First-principles data

Calculations on a free-standing (111) slab, 0.75 nm thick, of Mo3Al (space group Pm-3n) (11-layer slab, Al-terminated on both sides) with RPBE on rescaled r²SCAN geometries yield a density of states at the Fermi level of 0.826 states/(eV atom).
With GGA-PBEsol, we obtain for a free-standing (100) slab, 0.42 nm thick, of CoAl (space group Pm-3m) (3-layer slab, Al-terminated on both sides) a density of states at the Fermi level of 0.562 states/(eV atom).
With PBEsol + non-self-consistent spin-orbit coupling on rescaled r²SCAN geometries, we obtain for a free-standing 1.75 nm thick (110) film of Au (space group Fm-3m) (12 atomic layers) a density of states at the Fermi level of 0.321 states/(eV atom).
With r²SCAN on PBEsol geometries, we obtain for Al randomly substituted for Ni in NiAl (space group Pm-3m) (Ni-site fraction 6%, overall site fraction 2.8/100) a density of states at the Fermi level of 0.35 states/(eV atom).
Calculations on an unsupported Ø 0.43 nm nanowire with [110] axial orientation, made of W (space group Im-3m) (4 atoms/cell) with PBEsol on rescaled r²SCAN geometries yield a density of states at the Fermi level of 0.839 states/(eV atom).
With PBEsol on rescaled r²SCAN geometries, we obtain for a free-standing (0001) slab, 0.66 nm thick, of NbSi2 (space group P6222) (thickness of 3 atomic planes) a density of states at the Fermi level of 0.743 states/(eV atom).
Calculations on randomly distributed O interstitials in Al3Ti (space group I4/mmm) (D0_22 phase, defect concentration 12.0 per 100 lattice sites) with r²SCAN on PBEsol geometries yield a density of states at the Fermi level of 0.43 states/(eV atom).
Calculations on an unsupported Ø 0.44 nm nanowire with [100] axial orientation, made of IrSi (space group Pnma) (6 atoms/cell, cell formula Ir3Si3) with r²SCAN (remark: partly reconstructed from the ideal cut; magnetic here, unlike the bulk, perhaps spuriously) yield a density of states at the Fermi level (broadened, with the Fermi level inside its gap) of 0.0016 states/(eV atom).
With GGA-PBEsol, we obtain for randomly distributed C interstitials in CoSi2 (space group Fm-3m) (12.1 for every 100 sites of the host lattice, starting from the site picked by a density functional theory search) (remark: the interstitials may not be on their most stable site; the lattice partly rebuilt itself on relaxing; some light atoms bonded to each other; not fully relaxed) a density of states at the Fermi level of 0.28 states/(eV atom).
With LDA on PBEsol geometries, we obtain for disorder due to antisite defects in CuAl2 (space group I4/mcm) (degree of long-range order η = -0.01, 1 for perfect order, 0 for a random alloy) (remark: the lattice partly rebuilt itself on relaxing; a cell changed shape, which a film might not allow) a density of states at the Fermi level of 0.33 states/(eV atom) and an energy above the perfect crystal of 0.136 eV/atom.
Calculations on a free-standing 0.64 nm diameter [111] nanowire of RhSi (space group P213) (20 atoms per repeat, as Rh10Si10) with PBEsol on rescaled r²SCAN geometries yield a density of states at the Fermi level (broadened, with the Fermi level inside its gap) of 0.181 states/(eV atom).
Calculations on randomly placed Si atoms on Ti sites in Ti (space group P63/mmc) (12.0 per 100 lattice sites) with r²SCAN on PBEsol geometries yield a density of states at the Fermi level of 0.90 states/(eV atom).
With r²SCAN on PBEsol geometries, we obtain for amorphous Mo65O35 (melt-quenched) (remark: a learned potential made the glass) a density of states at the Fermi level of 0.50 states/(eV atom).
With r²SCAN on PBEsol geometries, we obtain for vacancies created by randomly removing Mo atoms in Mo3Si (space group Pm-3n) (Mo-site fraction 8%, overall site fraction 6.2/100) a density of states at the Fermi level of 0.51 states/(eV atom).
With GGA-PBEsol, we obtain for randomly placed Si atoms on Ru sites in Ru (space group P63/mmc) (12.0 per 100 lattice sites) a density of states at the Fermi level of 0.84 states/(eV atom).
Calculations on Mo randomly substituted for Ta in Ta2N (space group P-3m1) (Ta-site fraction 18%, overall site fraction 12.1/100) with GGA-PBEsol (remark: a cell changed shape, which a film might not allow) yield a density of states at the Fermi level of 0.46 states/(eV atom).
Calculations on a free-standing 3.13 nm thick (001) film of MoSi2 (space group I4/mmm) (24 atomic layers, both faces Si-terminated and cut 1.29 Å above the next Mo layer) with PBEsol + non-self-consistent spin-orbit coupling on rescaled r²SCAN geometries yield a density of states at the Fermi level of 0.176 states/(eV atom).
Calculations on an unsupported Ø 1.18 nm nanowire with [111] axial orientation, made of Mo (space group Im-3m) (19 atoms/cell) with RPBE on rescaled r²SCAN geometries yield a density of states at the Fermi level of 1.00 states/(eV atom).
Calculations on a free-standing (111) slab, 1.76 nm thick, of Rh (space group Fm-3m) (thickness: 8 atomic layers, adsorbate: F (ordered, top side only), coverage: 8 atoms/nm²) with RPBE on rescaled r²SCAN geometries yield a density of states at the Fermi level (per atom of the conductor) of 1.53 states/(eV atom).
Calculations on a free-standing (0001) slab, 1.01 nm thick, of TaN (space group P-6m2) (7-layer slab, Ta-terminated on both sides) with PBEsol on rescaled r²SCAN geometries (remark: functionals differ widely on its moments) yield a density of states at the Fermi level of 0.409 states/(eV atom).
With GGA-PBEsol, we obtain for F randomly substituted for Ru in RuAl (space group Pm-3m) (Ru-site fraction 6%, overall site fraction 2.8/100) (remark: many defects may have changed form on relaxing) a density of states at the Fermi level of 0.77 states/(eV atom).
Calculations on a free-standing (10-10) slab, 1.12 nm thick, of MoP (space group P-6m2) (8 atomic layers thick, inequivalent surfaces, P-terminated top covered by an ordered fluorine overlayer at 9.7 atoms nm⁻²) with r²SCAN yield a density of states at the Fermi level (per atom of the conductor) of 0.529 states/(eV atom).
With RPBE on rescaled r²SCAN geometries, we obtain for a free-standing (110) slab, 0.68 nm thick, of WSi2 (space group I4/mmm) (thickness: 3 atomic layers, adsorbate: N (ordered, top side only), coverage: 5.6 atoms/nm²) a density of states at the Fermi level (per atom of the conductor) of 0.710 states/(eV atom).
With LDA on PBEsol geometries, we obtain for Ti randomly substituted for Si in TiSi2 (space group Cmcm) (Si-site fraction 5%, overall site fraction 3.0/100) a density of states at the Fermi level of 0.33 states/(eV atom).